Calculated properties

Task: estimate the DFT-r2SCAN result for the point defect Sn_In in zinc blende indium monobismuthide (substitution level 1/16).
Answer: density of states within about 0.4 eV of the Fermi energy 0.158 states/eV per atom

Task: estimate the DFT-PBE result for cobalt nickel silicide (CoNi₄Si₁₀) in Immm.
Answer: density of states within about 0.4 eV of the Fermi energy 0.229 states/eV per atom

Q: What does DFT (LDA) give for the point defect V_Al× (site 3 of 3) in Al₃Ga₃NAs₅ in Pmm2 (24-atom supercell) (remark: doubtful)?
A: The cell spin magnetic moment is 0.309 μ_B and the largest local magnetic moment (spin contribution) is 0.104 μ_B.

Q: What does DFT (LDA) give for the (100) surface of HPbOBr in Pnma (3.6 Å film)?
A: The computed VBM–CBM gap is 2.6 eV.

Q: What does DFT-r2SCAN give for the point defect V_As× (site 3 of 3) in indium aluminum arsenide (In₂Al₃As₅) in C2 (40-atom supercell) (remark: doubtful)?
A: The cell spin magnetic moment is 1 μ_B and the largest local magnetic moment (spin contribution) is 0.088 μ_B.

Task: estimate the DFT-PBE result for the point defect V_N× (site 5 of 5) in Al₂Ga₄N₅P in P3m1 (36-atom supercell, elemental reference states).
Answer: E_f 4.9 eV

Q: What does DFT-r2SCAN give for the point defect As_Se in NaCl-type calcium monoselenide (substitution level 1/16)?
A: The cell spin magnetic moment is 1 μ_B and the largest local magnetic moment (spin contribution) is 0.281 μ_B.

Q: What does r²SCAN+rVV10 give for barium strontium titanium oxide (Ba₂SrTi₃O₉) in P4mm?
A: The computed largest energy gap near the Fermi level is 2.198 eV and the computed highest occupied to lowest unoccupied eigenvalue gap is 2.198 eV.

Q: What does r²SCAN+rVV10 give for P substituting for S (site 2 of 4) in InGa3S4 in P3m1 (1 in 16)?
A: The cell spin magnetic moment is 0.976 μ_B and the largest local magnetic moment (spin contribution) is 0.181 μ_B.

Task: estimate the WC result for the (11-20) surface of AgCu in R-3m (5.5 Å film) (remark: doubtful: it includes the strain energy of another functional's geometry).
Answer: surface energy σ 1.5 J m⁻²

Task: estimate the PET-OMat-S (machine-learned potential) result for the (112̄0) surface plane of indium gallium arsenide (InGaAs₂) in P3m1 (6.3-Å-thick slab).
Answer: surface energy σ 0.4 J m⁻²

Q: What does MACE-MPA-0 (machine-learned potential) give for a MnP-type iridium monosilicide(001) slab in Pnma (12.5-Å-thick slab)?
A: The surface energy σ is 2.1 J m⁻².

Task: estimate the HSE06@PBE result for an ultrathin sheet of GeSSe (remark: doubtful).
Answer: CBM depth below vacuum 5.8 eV

Q: What does r²SCANh give for the point defect Al_Sb× in AlInAsSb in R3m (28-atom supercell)?
A: The cell spin magnetic moment is 0.000 μ_B and the largest local magnetic moment (spin contribution) is 0.001 μ_B.

Q: What does PET-OMat-S (machine-learned potential) give for Ta2Nb3Mo in P-3m1?
A: The mean atomic volume is 18 Å3/atom.

Q: What does DFT-PBEsol give for a slab cut parallel to the (110) plane of zirconium disilicide (approximately 7 Å thick, with Ta on the outermost Zr sites)?
A: The E_vac − E_F is 3.9 eV.

Q: What does DFT-PBEsol give for Ti₂GeSi₃ in C2?
A: The density of states within about 0.4 eV of the Fermi energy is 0.352 states/eV per atom.

Q: What does DFT-r2SCAN give for the (010) surface plane of nisbite (nickel diantimonide) (15.9-Å-thick slab) (remark: doubtful: it includes the strain energy of another functional's geometry)?
A: The surface energy σ is 0.8 J m⁻².

Task: estimate the DFT-PBE result for a sheet of Zr4TeS3Se4.
Answer: mean nearest-neighbor separation 2.639 Å, distance between the outermost atomic planes 3.527 Å, lattice parameter a 7.552 Å, average distance d_avg from S to the 3 nearest atoms 2.568 Å and average distance d_avg from Te to the 3 nearest atoms 2.927 Å

Q: What does PBE+D3 give for SnGe₃O₈ in P2?
A: The mean atomic volume is 10 Å3/atom.

Task: estimate the DFT-PBEsol result for the (11-20) surface of RhCo in P-6m2 (7.9 Å film).
Answer: net magnetic moment μ 1.3 Bohr magnetons per atom

Task: estimate the DFT-PBEsol result for an AlGa₂PAs₂(112̄0) slab in P3m1 (10.0-Å-thick slab).
Answer: computed VBM–CBM gap 0.8 eV

Q: What does DFT-HSE06 give for a CuPt-ordered AlGaAs₂(112̄0) slab (10.1-Å-thick slab)?
A: The computed VBM–CBM gap is 1.4 eV.

Task: estimate the PBE+D3(BJ) result for the point defect As_S (next to 3 V) in molybdenum vanadium sulfide (MoVS₄) in P6̄m2 (substitution level 1/16).
Answer: lattice parameter a 3.147 Å, cell length c 11.78 Å, mean dopant-site bond length (CN = 3) 2.502 Å and atomic volume change ΔΩ/Ω_0 -0.162 %

Task: estimate the DFT-r2SCAN result for an ultrathin sheet of WNbTe₂Se₂.
Answer: E_vac − E_F 5.1 eV

Task: estimate the DFT-PBEsol result for the (001) surface of rutile VO2 in P42/mnm (5.6 Å film).
Answer: density of states within about 0.2 eV of the Fermi energy 0.490 states/eV per atom, DOS spin polarization near E_F 93.28 % and largest local magnetic moment (spin contribution) 0.808 μ_B

Task: estimate the revPBE result for the (010) surface of HfZrTiN3 in Imm2 (4.4 Å film).
Answer: density of states within about 0.2 eV of the Fermi energy 0.448 states/eV per atom

Task: estimate the WC result for a hafnium zirconate(100) slab in P2₁ (10.2-Å-thick slab).
Answer: ionisation energy 7.1 eV

Task: estimate the HSE06@PBE result for the (100) surface plane of argutite (germanium oxide) (6.6-Å-thick slab).
Answer: computed VBM–CBM gap 3.9 eV
Experimentally, bulk GeO2 (rutile, P42/mnm) has a band gap of 4.68 eV.

Q: What does r²SCAN+D3(BJ) give for an ultrathin sheet of CdTeMoO₆ in P4̄2₁m (2 monolayers)?
A: The ionisation energy is 8.3 eV.

Q: What does DFT-PBEsol give for the (110) surface plane of Ti₂CuAl intermetallic in Pmmm (6.9-Å-thick slab)?
A: The density of states within about 0.2 eV of the Fermi energy is 1.131 states/eV per atom.

Task: estimate the PET-MAD-S 1.6 (machine-learned potential) result for an ultrathin sheet of RhTaTe₂S₂.
Answer: ΔH_f -0.8 eV per atom